- monoclinic Sc4PTe2Se (P2/m, no. 10): DFT-r2SCAN mean Bader charge (Sc) 1.59 e, mean Bader charge (P) -2.12 e, mean Bader charge (Te) -1.33 e, mean Bader charge (Se) -1.57 e